Computed values

* tetragonal (P42/nmc) Hf0.5Zr0.5O2 with N on 6.25% of the anion sites and compensating vacancies on 3.12% of the O sites, stress-free, one quasi-random Hf16Zr16O58N4 cell: r2SCAN+rVV10 (remark: not checked against measurements) shortest pseudocubic lattice parameter 5.079 angstrom, intermediate pseudocubic lattice constant 5.080 angstrom, largest of the three pseudocubic cell lengths 5.144 angstrom
* amorphous HfO2 with 6.7 OH/nm², reaction C4H4N* + H* → pyrrole at a full inhibitor layer of pyrrole (bound by pyrrole + OH* → C4H4N* + H2O; 3.3 per nm²), supercell area of 1.19 nm²: r2SCAN+rVV10 (remark: one patch of a glass that a learned potential made) dTS(H–N) of the bond formed in the reaction 1.26 angstrom, dTS(O–H) of the bond cleaved in the reaction 1.24 angstrom, dTS(N–Hf) of the bond cleaved in the reaction 2.38 angstrom, lower bound on the imaginary frequency of the transition state 851 cm⁻¹, zero-point energy correction to the activation energy -0.12 eV
* a-In-Zn-O (cation ratio In:Zn = 5:1), In atom (neighbours O at 2.06, 2.10, 2.11 and 2.12 Å; H at 2.41 Å; nearest metal In at 3.48 Å; 2.41 Å from the defect) at an O vacancy holding two H (charge +1; as two H on metals; the missing O was bonded to 3 In; nearest metals In at 2.1 Å, In at 2.1 Å, In at 2.2 Å, Zn at 3.3 Å and Zn at 3.4 Å): LAK on r2SCAN geometries (remark: a learned potential made the glass; the structure isn't a minimum in HSE06; this form is never the stable one in HSE06) s contribution to the local spin moment in the PAW sphere -0.004 electrons, l = 1 projected spin population in the atom's PAW augmentation sphere -0.001 electrons, spin-up minus spin-down d occupation in the atom's PAW sphere 0.005 electrons
* B3-type Ga0.75Sc0.25N with Y at 2.08% cation-site occupancy, fully relaxed, single Ga35Sc12YN48 SQS: r2SCAN+rVV10 ECN(Ga) 4.0, average bond length of Ga 1.961 angstrom, ECN(Sc) 4.0, average bond length of Sc 2.069 angstrom, ECN(Y) 4.0, average bond length of Y 2.191 angstrom
* the aqueous reaction H2O2 + Si(OH)(PH2)(SiH3)2 → H2O + Si(OH)(PH2)(SiH3)(OSiH3), undissociated molecules at 1 mol/L in pure water, no explicit solvent: r2SCAN-D4/SMD//B3LYP-D4 (remark: checked against only a few measurements) reaction free energy at 25 °C -512.7 kJ mol⁻¹
* the gas-phase dissociative electron attachment e⁻ + Zr(NEt2) → Zr⁻ + NEt2: CCSD(T)//ωB97X-D3(BJ) (remark: not checked against measurements; a ground state's spin is unsure; an atom's spin-orbit lowering may be too small) thermodynamic threshold (T = 0 K) 3.29 eV
* methylated amorphous SiO2 as a model for SiOCH, with 2.8 Si–CH3 nm⁻² and 1.4 OH nm⁻², reaction Ru(tmm)(CO)3 → Ru(tmm)(CO)2* + CO (Ru(tmm)(CO)3 = tricarbonyl(trimethylenemethane)ruthenium) at a full inhibitor layer of HCOOH (bound by HCOOH + OH* → CHO2* + H2O; 1.4 per nm²), less one molecule per cell,, 1.45 nm² supercell, gas pressure 10 Pa: transition-state theory on ωB97M-V//r2SCAN+rVV10 (remark: not checked against measurements; an unconfirmed saddle; one patch of a glass that a learned potential made; the slab may have a lower form; with estimated vibrations) Arrhenius activation energy for reaction from the adsorbed state (250 °C) 1.62 eV, decadic logarithm of the rate coefficient in s⁻¹ for reaction out of the adsorbed state at 250 °C -2.6, log10 kr (reverse reaction, kr in s⁻¹) at 250 °C 8.1, log10 of the reaction probability per surface collision at 250 °C -15.7
* InGaZnO4 [P2/m], complex of a fluorine interstitial defect and a hydrogen interstitial defect, 0 charge state, Ga and Zn arranged in ordered rows: r²SCAN Bader charge of one O atom 1.4 Å from the defect center -1.29 e, Bader charge of one Zn atom 1.9 Å from the defect center 1.34 e, Bader charge of one Ga atom 1.9 Å from the defect center 1.99 e, Bader charge of one O atom 2.2 Å from the defect center -1.28 e, Bader charge of one O atom 2.5 Å from the defect center -1.30 e, Bader charge of one O atom 2.9 Å from the defect center -1.30 e
* clean (001) surface of C54-TiSi2, reaction HfCp2Me2 → Hf(C5H5)2Me* + Me* (with further changes of bonds; HfCp2Me2 = bis(cyclopentadienyl)dimethylhafnium), 1.57 nm² supercell, gas pressure 10 Pa: transition-state theory on rev-vdW-DF2//r2SCAN+rVV10 (remark: this method missed its lab check on sticking probabilities; a lower path may exist; a lower, reacted state exists; other bonds change too; the product can fall back, so it assumes a further step that takes 1 s; the slab has a lower form; with estimated vibrations) log₁₀ of the net reaction rate per surface site (s⁻¹) at 150 °C, side reactions ignored -3.0, log₁₀ of the net reaction rate per surface site (s⁻¹) at 250 °C, side reactions ignored -4.3, log₁₀ of the net reaction rate per surface site (s⁻¹) at 350 °C, side reactions ignored -6.0, log₁₀ of the net reaction rate per surface site (s⁻¹) at 450 °C, side reactions ignored -7.3
* Si, vanadium interstitial defect, charge 0, spin 5/2, about Td symmetry, nucleus: V with 10 Si at 2.49 to 2.73 Å, part of the defect and with the most spin: DD-PBE0 on HSE06 geometries (remark: the ground state is unsure) Voronoi spin population of the atom 2.639 electrons
* wurtzite GaN [P63mc], vacancy of N, charge 0, spin 1/2, about Cs symmetry, nucleus: Ga with 3 N at 1.95 to 2.00 Å, 3.16 Å from the atom with the most spin, mean of 2 alike: r2SCAN on HSE06 geometries (remark: the isotropic part lacks core polarization; in a test radical the isotropic part was over 25% off the all-electron value) gallium-69 contact hyperfine constant 739 MHz, ⁶⁹Ga anisotropic hyperfine parameter b (A∥ = a + 2b) 31.9 MHz
* CHCC surface species on tetragonal MoSi2(110) with Mo and Si in the outermost layer: r2SCAN+rVV10//rev-vdW-DF2 (remark: the same calculation in rev-vdW-DF2 missed its lab check) formation energy ΔEf with respect to gaseous CH4 and H2 4.74 eV